Crystal & Symmetry & Case & Method & Result \\
\hline
ScAl2N3 & I-4m2 & +2% uniaxial strain along [001], other dimensions held & r2SCAN meta-GGA & energy difference ΔE with respect to the unstrained lattice 3.565 meV/atom; uniaxial stress (tension positive) 5.165 GPa \\
tetragonal SnSi5 & No. 119 & uniaxial strain ∥ [001]: +3% & GFN1-xTB (tight binding) & energy difference ΔE with respect to the unstrained lattice 5.173 meV/atom; uniaxial stress (tension positive) 2.417 GPa \\
orthorhombic Rh2Ta & No. 63 & biaxially strained by -3.6% in the (010) plane, cell otherwise fixed & SevenNet-l3i5 (machine-learned potential) & energy difference ΔE with respect to the unstrained lattice 77.83 meV/atom; half-trace of the in-plane stress tensor (compression negative) -25.55 GPa \\
α-GaAgO2 & - & uniaxial strain ∥ [0001]: -2% & DFT (PBEsol) & energy difference ΔE with respect to the unstrained lattice 6.195 meV/atom; uniaxial stress (tension positive) -8.175 GPa \\